1. Rb2I3BrF2 (I4mm): r2SCAN meta-GGA elastic constant C44 -1.97 GPa